{"formula": "Ti3Nb2C2N3", "sg": "R3m", "case": "+0.75% biaxial strain in the (0001) plane", "xc": "DFT-PBE", "density of states within about 0.2 eV of the Fermi level [states/eV per atom]": 0.409, "energy relative to the unstrained cell [meV/atom]": 1.632, "mean in-plane stress, positive in tension [GPa]": 3.717}
{"formula": "CuGaO2 (copper gallium oxide)", "sg": "Cmc2_1, no. 36", "case": "+3% isotropic strain within the (010) plane", "xc": "r²SCAN+rVV10", "density of states within about 0.2 eV of the Fermi level [states/eV per atom]": 0.225}
{"formula": "IrCoSi4", "sg": "R-3m, no. 166", "case": "external pressure of 1.5 GPa", "xc": "optB88-vdW", "density of states within about 0.2 eV of the Fermi level [states/eV per atom]": 0.371}
{"formula": "ZrTi3Si4", "sg": "Pmmm", "case": "-1% uniaxial strain along [100]", "xc": "DFT (LDA)", "density of states within about 0.2 eV of the Fermi level [states/eV per atom]": 0.581}
{"formula": "Ag2AuSn", "sg": "Pmmn, no. 59", "xc": "DFT-r2SCAN", "density of states within about 0.2 eV of the Fermi level [states/eV per atom]": 0.281}
{"formula": "ZrReS4", "sg": "P-6m2", "case": "+1% biaxial strain in the (0001) plane, other dimensions held", "xc": "PBE+D3(BJ)", "density of states within about 0.2 eV of the Fermi level [states/eV per atom]": 0.575, "energy relative to the unstrained cell [meV/atom]": 2.508, "mean in-plane stress, positive in tension [GPa]": 2.291}
{"formula": "CdRuPBi", "sg": "R3m, no. 160", "xc": "DFT-PBE", "density of states within about 0.2 eV of the Fermi level [states/eV per atom]": 0.566, "mean Fermi velocity [10⁵ m/s]": 5.005}
{"formula": "SbBN2", "sg": "P-6m2", "case": "on the lattice of AlBN2", "xc": "DFT (LDA)", "density of states within about 0.2 eV of the Fermi level [states/eV per atom]": 0.401}
{"formula": "NiAs-type chromium antimonide", "expt.": "ordered moment 2.84 μB (for Cr, 290 K)", "xc": "DFT-PBE", "density of states within about 0.2 eV of the Fermi level [states/eV per atom]": 0.563, "mean Fermi velocity [10⁵ m/s]": 4.640, "spin polarisation near the Fermi level [%]": 30.72, "largest spin moment on one atom [μB]": 2.843}
{"formula": "Ti3InN4", "sg": "Pm-3m, no. 221", "xc": "rSCAN", "density of states within about 0.2 eV of the Fermi level [states/eV per atom]": 0.479}
{"formula": "FeB-type titanium monoboride", "case": "sheared by +6.75% between the [001] and [010] axes", "xc": "WC", "density of states within about 0.2 eV of the Fermi level [states/eV per atom]": 0.518}
{"formula": "Hf5AlSiC3", "sg": "R3m, no. 160", "xc": "DFT-PBEsol", "density of states within about 0.2 eV of the Fermi level [states/eV per atom]": 0.310}
{"formula": "Ni3PdGeSi3", "sg": "Pm", "xc": "DFT-PBE", "density of states within about 0.2 eV of the Fermi level [states/eV per atom]": 0.278}
{"formula": "Mo", "sg": "Im-3m", "case": "started as Fmmm", "xc": "DFT-PBE", "density of states within about 0.2 eV of the Fermi level [states/eV per atom]": 0.623, "mean Fermi velocity [10⁵ m/s]": 7.707, "energy relative to the bcc structure [meV/atom]": 0.24}
{"formula": "TiNiSi4", "sg": "R-3m, no. 166", "xc": "DFT-PBEsol", "density of states within about 0.2 eV of the Fermi level [states/eV per atom]": 0.342, "shear modulus (Hill average) [GPa]": 80.26, "Young's modulus (Hill average) [GPa]": 202.7, "elastic constant C11 [GPa]": 229.0, "elastic constant C12 [GPa]": 113.1, "elastic constant C13 [GPa]": 74.35}
{"formula": "GeSn4C", "sg": "Imm2, no. 44", "xc": "DFT-r2SCAN", "density of states within about 0.2 eV of the Fermi level [states/eV per atom]": 0.290}
{"formula": "Zr2Ti2CN3", "sg": "R3m, no. 160", "xc": "DFT-PBEsol", "density of states within about 0.2 eV of the Fermi level [states/eV per atom]": 0.341}
{"formula": "Hf2Ge", "sg": "I4/mcm, no. 140", "case": "+1% isotropic strain within the (001) plane", "xc": "DFT-PBE", "density of states within about 0.2 eV of the Fermi level [states/eV per atom]": 0.402, "mean in-plane stress, positive in tension [GPa]": 2.657}
{"formula": "TiCo", "sg": "P-6m2, no. 187", "xc": "DFT (LDA)", "density of states within about 0.2 eV of the Fermi level [states/eV per atom]": 1.309, "mean Fermi velocity [10⁵ m/s]": 2.279}
{"formula": "Mg2PbAsBr3", "sg": "P4/mmm, no. 123", "xc": "DFT (LDA)", "density of states within about 0.2 eV of the Fermi level [states/eV per atom]": 0.138}
{"formula": "Cu2IrGa", "sg": "Fm-3m", "case": "at 10 GPa", "xc": "DFT (LDA)", "density of states within about 0.2 eV of the Fermi level [states/eV per atom]": 0.429, "mean Fermi velocity [10⁵ m/s]": 7.060}
{"formula": "ScIrSi3", "sg": "I4mm", "xc": "DFT-PBEsol", "density of states within about 0.2 eV of the Fermi level [states/eV per atom]": 0.314, "shear modulus (Hill average) [GPa]": 41.68, "Young's modulus (Hill average) [GPa]": 113.7, "elastic constant C11 [GPa]": 178.0, "elastic constant C12 [GPa]": 101.8, "elastic constant C13 [GPa]": 114.4}
{"formula": "NiSi (nickel monosilicide)", "sg": "Pmmn, no. 59", "xc": "WC", "density of states within about 0.2 eV of the Fermi level [states/eV per atom]": 0.274, "mean Fermi velocity [10⁵ m/s]": 5.873}
{"formula": "PtPdNi2Ge4", "sg": "Pm, no. 6", "case": "-1% isotropic strain within the (001) plane", "xc": "TPSS", "remark": "doubtful: the average over energy may be far from the value at the Fermi level itself, and can even change the other way", "density of states within about 0.2 eV of the Fermi level [states/eV per atom]": 0.312}
{"formula": "In (indium)", "sg": "Pm-3m, no. 221", "xc": "DFT-PBE", "density of states within about 0.2 eV of the Fermi level [states/eV per atom]": 0.579, "mean Fermi velocity [10⁵ m/s]": 12.85, "elastic constant C11 [GPa]": 69.27, "elastic constant C12 [GPa]": 10.67, "elastic constant C44 [GPa]": -6.24}
{"formula": "RuNiSi4", "sg": "R-3m, no. 166", "xc": "DFT-r2SCAN", "density of states within about 0.2 eV of the Fermi level [states/eV per atom]": 0.325}
{"formula": "Hf2Ti3CN4", "sg": "C2/m, no. 12", "case": "+3% isotropic strain within the (100) plane", "xc": "DFT (LDA)", "density of states within about 0.2 eV of the Fermi level [states/eV per atom]": 0.364, "energy relative to the unstrained cell [meV/atom]": 35.09, "mean in-plane stress, positive in tension [GPa]": 17.57}
{"formula": "Pd4GeTi", "sg": "P-6m2", "case": "on the lattice of Pd4GeSn", "xc": "DFT-r2SCAN", "density of states within about 0.2 eV of the Fermi level [states/eV per atom]": 0.722}
{"formula": "Hf2Zr2CN3", "sg": "R3m", "case": "+3% uniaxial strain along [0001]", "xc": "r²SCAN+rVV10", "density of states within about 0.2 eV of the Fermi level [states/eV per atom]": 0.261}
{"formula": "TlGaBi2", "sg": "P-4m2", "case": "on the lattice of InGaBi2", "xc": "TPSS", "remark": "doubtful", "density of states within about 0.2 eV of the Fermi level [states/eV per atom]": 0.286}
{"formula": "BaSrZr2Te6", "sg": "P-6m2", "xc": "DFT (LDA)", "density of states within about 0.2 eV of the Fermi level [states/eV per atom]": 0.415}
{"formula": "FeCo2Ni4Au", "sg": "Pmm2, no. 25", "case": "-2% isotropic strain within the (100) plane", "xc": "DFT-PBE", "density of states within about 0.2 eV of the Fermi level [states/eV per atom]": 0.993, "spin polarisation near the Fermi level [%]": -68.32, "largest spin moment on one atom [μB]": 2.636}